When Fe in an interstitial position in beta-Si$_{3}$N$_{4}$ (charge +2, spin 2, about Ci symmetry, nucleus: Si with 4 N at 1.70 to 1.77 Å, 2.83 Å from the atom with the most spin, mean of 2 alike, the higher in isotropic coupling's size of 2 such) is calculated with DD-PBE0 on HSE06 geometries, the site spin magnetisation (Voronoi-cell integration) is -0.001 electrons.

When a free-standing 0.59 nm thick (101) film of WSi2 [I4/mmm] (6 atomic layers, both faces Si-terminated and cut 0.99 Å above the next W layer, 300 K, current along [010]) is calculated with RPBE on rescaled r2SCAN geometries (remark: not checked against measurements), the Sharvin conductance per unit width with E$_{F}$ shifted by -0.2 eV is 6.29 G₀/nm, the Sharvin conductance per unit width with E$_{F}$ shifted by -0.1 eV is 6.84 G₀/nm, the Sharvin conductance per unit width with E$_{F}$ shifted by +0.1 eV is 4.70 G₀/nm and the Sharvin conductance per unit width with E$_{F}$ shifted by +0.2 eV is 3.27 G₀/nm.

We ran r2SCAN+rVV10//rev-vdW-DF2 on the elementary step SiCl$_{2}$N(C(CH$_{3}$)(NCH$_{3}$))(CH$_{3}$)* → SiCl$_{2}$* + Me-amd* on CoSi(100) with mixed Co/Si termination (Me-amd: N,N'-dimethylacetamidinate) (remark: the same calculation in rev-vdW-DF2 missed its lab check; the slab's lower magnetic state isn't used) and found that its activation energy from the adsorbed reactant is 0.64 eV.

We ran r2SCAN meta-GGA on NiAl [No. 221] (shear plane (110), shear direction [001], constant isotropic confining pressure 8 GPa, all other stresses relaxed, stress and strain zeroed after pressurization) (remark: past the first instability in r2SCAN) and found that its strain enthalpy at 21% shear strain is 196.3 meV/atom, its strain enthalpy at 24.5% shear strain is 249.6 meV/atom, its strain enthalpy at 28% shear strain is 303.5 meV/atom and its strain enthalpy at 31.5% shear strain is 355.7 meV/atom.